HfGeSn2O8 (space group Immm) by MACE-MPA-0 (machine-learned potential) -> polycrystalline transverse sound velocity 3.522 km s⁻¹, elastic Debye temperature θD 511.6 K
Be3ZnO4 (space group Amm2) by DFT-PBE -> computed direct gap Eg,dir 3.536 eV
Cd4SSe3 (space group Cm), (010) surface, 8.7 Å film by HSE06@PBE -> ionization potential 6.48 eV
MgZnSSe(11-20) surface (space group P3m1), 4.0 Å slab by PET-MAD-S 1.6 (machine-learned potential) -> specific surface energy 0.38 J/m^2
NaSnN(11-20) surface (space group P63mc), 10.0 Å slab by r2SCAN+D3(BJ) -> ionization potential 3.58 eV
AuAg9In2 (space group P4/mmm), silver-site platinum (site 3 of 4), dopant: Pt, 11.1% by PW91 -> electronic density of states near the Fermi level (within about 0.4 eV) 0.331 states/eV per atom
ordered AlAs0.5Sb0.5 (space group R3m), aluminum-site nickel (next to 1 As and 3 Sb), substitution level 1/14 by DFT-PBEsol -> unit cell dimension a 4.113 angstrom, unit-cell parameter c 20.85 angstrom, average distance from the dopant site to its 4 nearest neighbors 2.407 angstrom, per-atom volume change ΔV/V0 -2.284 %
ordered PtGe0.5Si0.5(100) surface (space group Pmma), 9.9 Å slab by DFT-PBE -> work function 4.76 eV
Ti4Al3Si5 (space group Cm) by MACE-MPA-0 (machine-learned potential) -> formation energy -0.49 eV atom⁻¹
Nd2CuO4 (space group I4/mmm), (100) surface, 3.9 Å film by DFT-PBEsol -> work function 4.07 eV
zinc-blende CdS (space group F-43m), (110) surface, 12.6 Å film by DFT-PBE -> ionization potential 5.99 eV [experiment: CdS (phase not stated): ionisation energy 6.7 eV (single crystal, (110) face, 1x1 surface)]
B2 CoAl (space group Pm-3m), (110) surface, 6.0 Å film by vdW-DF-cx -> work function 4.95 eV
NbW(010) surface (space group Cmmm), 13.5 Å slab by DFT-PBEsol -> electronic density of states near the Fermi level (within about 0.2 eV) 0.776 states/eV per atom
Mo3Al (space group Immm) by DFT (LDA) -> electronic density of states near the Fermi level (within about 0.2 eV) 0.742 states/eV per atom, average band velocity magnitude at EF 3.840 10⁵ m/s
KFe2As2 (space group I4/mmm) by DFT-PBEsol -> electronic density of states near the Fermi level (within about 0.2 eV) 0.864 states/eV per atom, spin polarisation of the electronic states near the Fermi level -65.77 %, max. atomic spin moment ms 0.931 Bohr magnetons
Ti3CN2 (space group P-3m1), (10-10) surface, 5.2 Å film by DFT-PBE -> specific surface energy 2.96 J/m^2